{"compound": "Cs2Mn(SO4)F3", "space_group": "P21/c, monoclinic", "method": "HSE", "magnitude of the largest Mn magnetic moment within atomic spheres [μB]": 3.27}
{"compound": "NaWBr6", "space_group": "C2/c, monoclinic", "method": "HSE", "magnitude of the largest W magnetic moment within atomic spheres [μB]": 0.67}